DFT results

Calculations on an isolated pair of neutral Na and Mg atoms (lowest electronic state found) with scalar-relativistic r2SCAN yield a highest occupied orbital energy (1.4 Å apart) of -2.86 eV, a highest occupied orbital energy (1.5 Å apart) of -2.81 eV, a highest occupied orbital energy (1.6 Å apart) of -2.75 eV, a highest occupied orbital energy (1.8 Å apart) of -2.92 eV, a highest occupied orbital energy (2 Å apart) of -2.90 eV and a highest occupied orbital energy (2.2 Å apart) of -2.89 eV.

Calculations on an isolated neutral Fe–Co atom pair (putative electronic ground state) with scalar-relativistic r2SCAN yield a highest occupied orbital energy (0.6 Å apart) of -4.73 eV, a highest occupied orbital energy (0.7 Å apart) of -4.31 eV, a highest occupied orbital energy (0.8 Å apart) of -3.65 eV, a highest occupied orbital energy (0.9 Å apart) of -3.53 eV, a highest occupied orbital energy (1 Å apart) of -3.68 eV and a highest occupied orbital energy (1.1 Å apart) of -3.76 eV.

Calculations on an isolated neutral Ca–Pt atom pair (putative electronic ground state) with scalar-relativistic r2SCAN yield a highest occupied orbital energy (1.3 Å apart) of -3.36 eV, a highest occupied orbital energy (1.4 Å apart) of -3.39 eV, a highest occupied orbital energy (1.5 Å apart) of -3.49 eV, a highest occupied orbital energy (1.6 Å apart) of -3.65 eV, a highest occupied orbital energy (1.8 Å apart) of -4.02 eV and a highest occupied orbital energy (2 Å apart) of -4.34 eV.

With scalar-relativistic r2SCAN, we obtain for an isolated neutral Zr–Sn atom pair (putative electronic ground state) a highest occupied orbital energy (2.2 Å apart) of -4.12 eV and a highest occupied orbital energy (2.4 Å apart) of -3.85 eV.

Calculations on an isolated neutral Sc–Sb atom pair (putative electronic ground state) with scalar-relativistic r2SCAN yield a highest occupied orbital energy (1.2 Å apart) of -3.24 eV, a highest occupied orbital energy (1.3 Å apart) of -3.85 eV, a highest occupied orbital energy (1.4 Å apart) of -3.83 eV, a highest occupied orbital energy (1.5 Å apart) of -3.40 eV, a highest occupied orbital energy (1.6 Å apart) of -3.93 eV and a highest occupied orbital energy (1.8 Å apart) of -4.09 eV.

Calculations on an isolated neutral Al–Au atom pair (putative electronic ground state) with scalar-relativistic r2SCAN yield a highest occupied orbital energy (0.6 Å apart) of -6.13 eV, a highest occupied orbital energy (0.7 Å apart) of -5.66 eV, a highest occupied orbital energy (0.8 Å apart) of -4.88 eV, a highest occupied orbital energy (0.9 Å apart) of -4.38 eV, a highest occupied orbital energy (1 Å apart) of -5.10 eV and a highest occupied orbital energy (1.1 Å apart) of -4.41 eV.

With scalar-relativistic r2SCAN, we obtain for an isolated pair of neutral N and Al atoms (lowest electronic state found) a highest occupied orbital energy (0.07 Å apart) of -2.31 eV, a highest occupied orbital energy (0.1 Å apart) of -2.29 eV, a highest occupied orbital energy (0.125 Å apart) of -2.01 eV, a highest occupied orbital energy (0.15 Å apart) of -2.73 eV, a highest occupied orbital energy (0.2 Å apart) of -10.08 eV and a highest occupied orbital energy (0.25 Å apart) of -9.12 eV.

Calculations on an isolated neutral C–N atom pair (putative electronic ground state) with scalar-relativistic r2SCAN yield a highest occupied orbital energy (0.25 Å apart) of -2.93 eV, a highest occupied orbital energy (0.3 Å apart) of -2.72 eV, a highest occupied orbital energy (0.35 Å apart) of -2.59 eV, a highest occupied orbital energy (0.4 Å apart) of -2.47 eV, a highest occupied orbital energy (0.45 Å apart) of -2.19 eV and a highest occupied orbital energy (0.5 Å apart) of -5.16 eV.

Calculations on an isolated neutral Ar–Sn atom pair (putative electronic ground state) with scalar-relativistic r2SCAN yield a highest occupied orbital energy (2 Å apart) of -3.82 eV, a highest occupied orbital energy (2.2 Å apart) of -3.92 eV, a highest occupied orbital energy (2.4 Å apart) of -4.02 eV, a highest occupied orbital energy (2.6 Å apart) of -4.11 eV, a highest occupied orbital energy (2.8 Å apart) of -4.19 eV and a highest occupied orbital energy (3 Å apart) of -4.25 eV.

With scalar-relativistic r2SCAN, we obtain for an isolated pair of neutral Mg and Y atoms (lowest electronic state found) a highest occupied orbital energy (0.2 Å apart) of -2.75 eV, a highest occupied orbital energy (0.25 Å apart) of -2.61 eV, a highest occupied orbital energy (0.3 Å apart) of -3.59 eV, a highest occupied orbital energy (0.35 Å apart) of -3.11 eV, a highest occupied orbital energy (0.4 Å apart) of -2.57 eV and a highest occupied orbital energy (0.45 Å apart) of -2.14 eV.

With scalar-relativistic r2SCAN, we obtain for an isolated neutral P–Co atom pair (putative electronic ground state) a highest occupied orbital energy (0.5 Å apart) of -4.85 eV, a highest occupied orbital energy (0.6 Å apart) of -5.56 eV, a highest occupied orbital energy (0.7 Å apart) of -4.53 eV, a highest occupied orbital energy (0.8 Å apart) of -5.28 eV, a highest occupied orbital energy (0.9 Å apart) of -4.82 eV and a highest occupied orbital energy (1 Å apart) of -4.48 eV.

With scalar-relativistic r2SCAN, we obtain for an isolated pair of neutral P and V atoms (lowest electronic state found) a highest occupied orbital energy (1 Å apart) of -3.41 eV, a highest occupied orbital energy (1.1 Å apart) of -3.11 eV, a highest occupied orbital energy (1.2 Å apart) of -3.63 eV, a highest occupied orbital energy (1.3 Å apart) of -3.81 eV, a highest occupied orbital energy (1.4 Å apart) of -3.58 eV and a highest occupied orbital energy (1.5 Å apart) of -4.39 eV.

Calculations on an isolated neutral H–Cs atom pair (putative electronic ground state) with scalar-relativistic r2SCAN yield a highest occupied orbital energy (1.2 Å apart) of -1.97 eV, a highest occupied orbital energy (1.3 Å apart) of -2.20 eV, a highest occupied orbital energy (1.4 Å apart) of -2.42 eV, a highest occupied orbital energy (1.5 Å apart) of -2.62 eV, a highest occupied orbital energy (1.6 Å apart) of -2.80 eV and a highest occupied orbital energy (1.8 Å apart) of -3.05 eV.

With scalar-relativistic r2SCAN, we obtain for an isolated pair of neutral Cu and Os atoms (lowest electronic state found) a highest occupied orbital energy (1.4 Å apart) of -4.16 eV, a highest occupied orbital energy (1.5 Å apart) of -4.25 eV, a highest occupied orbital energy (1.6 Å apart) of -4.12 eV, a highest occupied orbital energy (1.8 Å apart) of -3.99 eV, a highest occupied orbital energy (2 Å apart) of -3.94 eV and a highest occupied orbital energy (2.2 Å apart) of -3.95 eV.

With scalar-relativistic r2SCAN, we obtain for an isolated neutral He–Fe atom pair (putative electronic ground state) a highest occupied orbital energy (0.25 Å apart) of -5.09 eV, a highest occupied orbital energy (0.3 Å apart) of -5.13 eV, a highest occupied orbital energy (0.35 Å apart) of -5.22 eV, a highest occupied orbital energy (0.4 Å apart) of -5.34 eV, a highest occupied orbital energy (0.45 Å apart) of -5.46 eV and a highest occupied orbital energy (0.5 Å apart) of -5.53 eV.

Calculations on an isolated pair of neutral Mn and Mo atoms (lowest electronic state found) with scalar-relativistic r2SCAN yield a highest occupied orbital energy (1.2 Å apart) of -3.32 eV, a highest occupied orbital energy (1.3 Å apart) of -2.45 eV, a highest occupied orbital energy (1.4 Å apart) of -2.79 eV, a highest occupied orbital energy (1.5 Å apart) of -3.03 eV, a highest occupied orbital energy (1.6 Å apart) of -3.17 eV and a highest occupied orbital energy (1.8 Å apart) of -2.96 eV.

With scalar-relativistic r2SCAN, we obtain for an isolated neutral V–Sr atom pair (putative electronic ground state) a highest occupied orbital energy (1.2 Å apart) of -2.61 eV, a highest occupied orbital energy (1.3 Å apart) of -2.70 eV, a highest occupied orbital energy (1.4 Å apart) of -2.43 eV, a highest occupied orbital energy (1.5 Å apart) of -2.25 eV, a highest occupied orbital energy (1.6 Å apart) of -2.84 eV and a highest occupied orbital energy (1.8 Å apart) of -3.20 eV.

Calculations on an isolated neutral Li–Ca atom pair (putative electronic ground state) with scalar-relativistic r2SCAN yield a highest occupied orbital energy (1.3 Å apart) of -2.79 eV, a highest occupied orbital energy (1.4 Å apart) of -2.83 eV, a highest occupied orbital energy (1.5 Å apart) of -2.84 eV, a highest occupied orbital energy (1.6 Å apart) of -2.83 eV, a highest occupied orbital energy (1.8 Å apart) of -3.55 eV and a highest occupied orbital energy (2 Å apart) of -3.20 eV.

Calculations on an isolated neutral Ni–In atom pair (putative electronic ground state) with scalar-relativistic r2SCAN yield a highest occupied orbital energy (2.2 Å apart) of -4.47 eV.

Calculations on an isolated neutral Mo–Re atom pair (putative electronic ground state) with scalar-relativistic r2SCAN yield a highest occupied orbital energy (0.8 Å apart) of -3.48 eV, a highest occupied orbital energy (0.9 Å apart) of -3.49 eV, a highest occupied orbital energy (1 Å apart) of -3.39 eV, a highest occupied orbital energy (1.1 Å apart) of -3.33 eV, a highest occupied orbital energy (1.2 Å apart) of -3.42 eV and a highest occupied orbital energy (1.3 Å apart) of -3.47 eV.

Calculations on an isolated neutral Pt–Bi atom pair (putative electronic ground state) with scalar-relativistic r2SCAN yield a highest occupied orbital energy (0.45 Å apart) of -3.45 eV, a highest occupied orbital energy (0.5 Å apart) of -3.99 eV, a highest occupied orbital energy (0.6 Å apart) of -2.15 eV, a highest occupied orbital energy (0.7 Å apart) of -2.91 eV, a highest occupied orbital energy (0.8 Å apart) of -3.57 eV and a highest occupied orbital energy (0.9 Å apart) of -4.60 eV.

Calculations on a single gas-phase pair of neutral Ag atoms (putative electronic ground state) with scalar-relativistic r2SCAN yield a highest occupied orbital energy (1.4 Å apart) of -4.21 eV, a highest occupied orbital energy (1.5 Å apart) of -4.29 eV, a highest occupied orbital energy (1.6 Å apart) of -4.61 eV, a highest occupied orbital energy (1.8 Å apart) of -5.40 eV, a highest occupied orbital energy (2 Å apart) of -5.51 eV and a highest occupied orbital energy (2.2 Å apart) of -5.36 eV.

Calculations on an isolated neutral V–Hg atom pair (putative electronic ground state) with scalar-relativistic r2SCAN yield a highest occupied orbital energy (2.2 Å apart) of -3.18 eV, a highest occupied orbital energy (2.4 Å apart) of -3.46 eV and a highest occupied orbital energy (2.6 Å apart) of -3.38 eV.

Calculations on an isolated neutral P–Ga atom pair (putative electronic ground state) with scalar-relativistic r2SCAN yield a highest occupied orbital energy (0.2 Å apart) of -4.17 eV, a highest occupied orbital energy (0.25 Å apart) of -3.63 eV, a highest occupied orbital energy (0.3 Å apart) of -2.99 eV, a highest occupied orbital energy (0.35 Å apart) of -2.83 eV, a highest occupied orbital energy (0.4 Å apart) of -2.69 eV and a highest occupied orbital energy (0.45 Å apart) of -2.88 eV.